Computed values

Calculations on a (110)-oriented tetragonal AgAuZrHf surface in P4mm (film thickness 12.2 Å) with r²SCAN yield a ⟨d_NN⟩ of 2.826 Å, a separation of the film's two opposite outermost atomic planes of 10.02 Å and a minimum atomic pair distance r_min of 2.715 Å.
Calculations on a (100) film of Ni2Ca2Ge (approximately 9 Å thick, indexed in the ordered unit cell, with Sr on the outermost Ca sites) with GGA-PBEsol yield a ⟨d_NN⟩ of 2.510 Å, a thickness excluding van der Waals radii of 8.031 Å and a nearest-neighbour separation between a substitutional atom and the host film of 2.874 Å.
With r²SCAN, we obtain for a (0001)-oriented rhombohedral Mo2Ti3 surface in R-3m (film thickness 13.7 Å) a ⟨d_NN⟩ of 2.614 Å, a separation of the film's two opposite outermost atomic planes of 12.45 Å and a minimum atomic pair distance r_min of 2.534 Å.
With HSE06, we obtain for a (100)-oriented orthorhombic YBaNO surface in Pca2_1 (film thickness 7.1 Å) a ⟨d_NN⟩ of 2.253 Å, a separation of the film's two opposite outermost atomic planes of 5.014 Å and a minimum atomic pair distance r_min of 2.115 Å.
With HSE06, we obtain for a (010)-oriented monoclinic CoCa2TeO6 surface in P2_1/c (film thickness 8.4 Å) a ⟨d_NN⟩ of 1.933 Å, a separation of the film's two opposite outermost atomic planes of 7.720 Å and a minimum atomic pair distance r_min of 1.698 Å.
Calculations on the (11-20) surface of Sr2Au2PAs in P-6m2 (6.6 Å film) with r²SCAN yield a ⟨d_NN⟩ of 2.688 Å, a separation of the film's two opposite outermost atomic planes of 4.897 Å and a minimum atomic pair distance r_min of 2.425 Å.
Calculations on a (110)-oriented ferroelectric orthorhombic HfO2 surface (film thickness 7.2 Å) with HSE06 yield a ⟨d_NN⟩ of 2.016 Å, a separation of the film's two opposite outermost atomic planes of 5.763 Å and a minimum atomic pair distance r_min of 1.933 Å.
With r²SCAN, we obtain for a (110)-oriented tetragonal In2AgSc3 surface in P4/mmm (film thickness 7.1 Å) a ⟨d_NN⟩ of 2.982 Å, a separation of the film's two opposite outermost atomic planes of 5.002 Å and a minimum atomic pair distance r_min of 2.773 Å.
With r²SCAN, we obtain for a (10-10)-oriented hexagonal Ga3NiRh2Hf3 surface in P-62m (film thickness 18.4 Å) a ⟨d_NN⟩ of 2.593 Å, a separation of the film's two opposite outermost atomic planes of 16.71 Å and a minimum atomic pair distance r_min of 2.467 Å.
With HSE06, we obtain for a (010)-oriented monoclinic SnTa2O6 surface in C2/m (film thickness 7.7 Å) a ⟨d_NN⟩ of 1.892 Å, a separation of the film's two opposite outermost atomic planes of 5.929 Å and a minimum atomic pair distance r_min of 1.828 Å.
Calculations on a (110)-oriented tetragonal Cu2La surface in I4_1/amd (film thickness 12.7 Å) with r²SCAN yield a ⟨d_NN⟩ of 2.616 Å, a separation of the film's two opposite outermost atomic planes of 11.10 Å and a minimum atomic pair distance r_min of 2.394 Å.
With r²SCAN, we obtain for a (100)-oriented monoclinic AlAu6Pd2 surface in C2/m (film thickness 21.1 Å) a ⟨d_NN⟩ of 2.682 Å, a separation of the film's two opposite outermost atomic planes of 19.86 Å and a minimum atomic pair distance r_min of 2.505 Å.
With r²SCAN, we obtain for a (010)-oriented monoclinic W4B3 surface in C2/m (film thickness 7.7 Å) a ⟨d_NN⟩ of 2.046 Å, a separation of the film's two opposite outermost atomic planes of 6.517 Å and a minimum atomic pair distance r_min of 1.796 Å.
Calculations on a (010)-oriented orthorhombic Au2KRb surface in Amm2 (film thickness 14.1 Å) with r²SCAN yield a ⟨d_NN⟩ of 3.074 Å, a separation of the film's two opposite outermost atomic planes of 11.87 Å and a minimum atomic pair distance r_min of 2.743 Å.
Calculations on a (11-20)-oriented rhombohedral Pb4GeTe5 surface in R-3m (film thickness 4.5 Å) with r²SCAN yield a ⟨d_NN⟩ of 2.961 Å, a separation of the film's two opposite outermost atomic planes of 2.423 Å and a minimum atomic pair distance r_min of 2.756 Å.
Calculations on a (001)-oriented tetragonal CuPt surface in I4_1/amd (film thickness 3.8 Å) with r²SCAN yield a ⟨d_NN⟩ of 2.625 Å, a separation of the film's two opposite outermost atomic planes of 1.841 Å and a minimum atomic pair distance r_min of 2.621 Å.
With r²SCAN, we obtain for a (110)-oriented tetragonal ZnPt4Sc5 surface in P4/mmm (film thickness 9.4 Å) a ⟨d_NN⟩ of 2.743 Å, a separation of the film's two opposite outermost atomic planes of 7.164 Å and a minimum atomic pair distance r_min of 2.647 Å.
Calculations on a (010)-oriented monoclinic GaNi4Ta surface in C2/m (film thickness 7.8 Å) with r²SCAN yield a ⟨d_NN⟩ of 2.477 Å, a separation of the film's two opposite outermost atomic planes of 6.366 Å and a minimum atomic pair distance r_min of 2.452 Å.
Calculations on a (11-20)-oriented hexagonal Cu2Ta surface in P6/mmm (film thickness 10.5 Å) with r²SCAN yield a ⟨d_NN⟩ of 2.500 Å, a separation of the film's two opposite outermost atomic planes of 8.573 Å and a minimum atomic pair distance r_min of 2.400 Å.
Calculations on a (11-20)-oriented rhombohedral GaIn4As5 surface in R3m (film thickness 4.2 Å) with r²SCAN yield a ⟨d_NN⟩ of 2.534 Å, a separation of the film's two opposite outermost atomic planes of 2.767 Å and a minimum atomic pair distance r_min of 2.395 Å.
Calculations on a (10-10)-oriented hexagonal PdScY surface in P-62m (film thickness 6.1 Å) with r²SCAN yield a ⟨d_NN⟩ of 2.749 Å, a separation of the film's two opposite outermost atomic planes of 4.794 Å and a minimum atomic pair distance r_min of 2.567 Å.
With HSE06, we obtain for a (100)-oriented tetragonal MnK2I5 surface in I4mm (film thickness 4.2 Å) a ⟨d_NN⟩ of 2.945 Å, a separation of the film's two opposite outermost atomic planes of 3.759 Å and a minimum atomic pair distance r_min of 2.724 Å.
Calculations on the (110) surface of Rh8Al in I4/mmm (22.7 Å film) with r²SCAN yield a ⟨d_NN⟩ of 2.651 Å, a separation of the film's two opposite outermost atomic planes of 20.73 Å and a minimum atomic pair distance r_min of 2.599 Å.
With r²SCAN, we obtain for a (100)-oriented tetragonal Zn2CoMn surface in I4/mmm (film thickness 5.5 Å) a ⟨d_NN⟩ of 2.546 Å, a separation of the film's two opposite outermost atomic planes of 3.757 Å and a minimum atomic pair distance r_min of 2.494 Å.
With r²SCAN, we obtain for a (100)-oriented tetragonal FeCuSr2O3S surface in P4/nmm (film thickness 5.8 Å) a ⟨d_NN⟩ of 2.142 Å, a separation of the film's two opposite outermost atomic planes of 4.375 Å and a minimum atomic pair distance r_min of 1.838 Å.
Calculations on the (11-20) surface of Cd4ZnSeTe4 in R3m (8.9 Å film) with r²SCAN yield a ⟨d_NN⟩ of 2.686 Å, a separation of the film's two opposite outermost atomic planes of 7.558 Å and a minimum atomic pair distance r_min of 2.589 Å.
Calculations on a (010)-oriented orthorhombic SnPb4S3Se2 surface in Imm2 (film thickness 11.9 Å) with HSE06 yield a ⟨d_NN⟩ of 2.724 Å, a separation of the film's two opposite outermost atomic planes of 9.793 Å and a minimum atomic pair distance r_min of 2.538 Å.
With GGA-PBEsol, we obtain for a (11-20) film of HgGeS (about 9 Å thick, with Pb for the outermost Ge) a ⟨d_NN⟩ of 2.541 Å, a thickness excluding van der Waals radii of 7.886 Å and a nearest-neighbour separation between a substitutional atom and the host film of 2.634 Å.
Calculations on the (11-20) surface of SrNiSi2 in R3m (3.9 Å film) with r²SCAN yield a ⟨d_NN⟩ of 2.490 Å, a separation of the film's two opposite outermost atomic planes of 2.341 Å and a minimum atomic pair distance r_min of 2.274 Å.
With r²SCAN, we obtain for the (010) surface of Ag5SnSe6 in C2/m (11.6 Å film) a ⟨d_NN⟩ of 2.681 Å, a separation of the film's two opposite outermost atomic planes of 9.557 Å and a minimum atomic pair distance r_min of 2.640 Å.
Calculations on a (110)-oriented tetragonal Al3ZnRu2 surface in P4/mmm (film thickness 8.8 Å) with r²SCAN yield a ⟨d_NN⟩ of 2.532 Å, a separation of the film's two opposite outermost atomic planes of 7.272 Å and a minimum atomic pair distance r_min of 2.436 Å.
With r²SCAN, we obtain for a (100)-oriented orthorhombic CaNaClBr2 surface in Cmcm (film thickness 4.1 Å) a ⟨d_NN⟩ of 2.756 Å, a separation of the film's two opposite outermost atomic planes of 3.287 Å and a minimum atomic pair distance r_min of 2.718 Å.